First-principles data

ωB97M-V//ωB97X-D3(BJ) gives the gas-phase electron-impact dissociative ionization e + Ta(SiH3)Cl4 → TaCl4⁺ + SiH3 + 2e (remark: not checked against measurements) a thermochemical threshold at 0 K of 9.11 eV.
B2GP-PLYP-D3(BJ)//ωB97X-D3(BJ) predicts that the gas-phase dissociative ionization e⁻ + Rh(EtCp) → Rh + EtCp⁺ + 2 e⁻ (remark: not checked against measurements; a ground state's spin is unsure; an atom's spin-orbit lowering may be too small) has a thermochemical threshold at 0 K of 10.99 eV.
ωB97M-V//ωB97X-D3(BJ) predicts that the reaction Fe(CO)4(g) + e⁻ → Fe(CO)3⁻(g) + CO⁺(g) + e⁻ (remark: not checked against measurements; a ground state's spin is unsure) has a thermochemical threshold at 0 K of 14.13 eV.
CCSD(T)//ωB97X-D3(BJ) predicts that the gas-phase dissociative ionization e⁻ + GeMeI3 → GeMeI2 + I⁺ + 2 e⁻ (remark: not checked against measurements) has a thermochemical threshold at 0 K of 12.84 eV.
CCSD(T)//ωB97X-D3(BJ) gives Cl⁺ fragment ion production via e⁻ + SiFClI2 → SiFI2 + Cl⁺ + 2e⁻ in the gas phase (remark: not checked against measurements) a thermochemical threshold at 0 K of 17.43 eV.
r²SCAN-D4//ωB97X-D3(BJ) predicts that the electron-induced heterolytic cleavage MnH(CO)4 → Mn(CO)4⁺ + H⁻ in the gas phase (remark: not checked against measurements; a ground state's spin is unsure) has a thermochemical threshold at 0 K of 9.94 eV.
PBE0-D3(BJ)//ωB97X-D3(BJ) predicts that the gas-phase dissociative ionization e⁻ + WPhCl5 → WPhCl4 + Cl⁺ + 2 e⁻ (remark: not checked against measurements) has a thermochemical threshold at 0 K of 14.83 eV.
r²SCAN-D4//ωB97X-D3(BJ) gives the gas-phase dissociative ionization e⁻ + Rh(acac)(chd) → Rh(chd) + acac⁺ (rearranged) + 2 e⁻ (acac: acetylacetonato, chd: 1,3-cyclohexadiene) (remark: not checked against measurements) a thermochemical threshold at 0 K of 13.12 eV.